{"compound": "SiGe", "space_group": "Iba2", "method": "MS2", "remark": "doubtful: it includes the strain energy of another functional's geometry", "mixing enthalpy (reference states: Si and Ge, both in space group Ia-3) [meV/atom]": 38.15}
{"compound": "Si₃Ge", "space_group": "Cc", "method": "Tersoff (force field)", "mixing enthalpy (reference states: Si and Ge, both in space group Ia-3) [meV/atom]": 6.224}